Computed values

## Ba2Fe2O5 in Cccm
r²SCAN+U results
density: 5.84 g/cm³

## B4As3P in Pmn21
the study of doping limits (r²SCAN+rVV10, against HSE06's band edges) results
p-type doping limit above the valence-band top: -1.23 eV
n-type doping limit below the conduction-band bottom: -0.11 eV

## Tl8Al4Si2Te3Se11 in P1
G0W0 from r²SCAN results
calculated band gap by G0W0: 1.78 eV

## Er2ZnSe4 in R-3m
r2SCAN results
density: 6.43 g/cm³
energy above competing phases: 37 meV/atom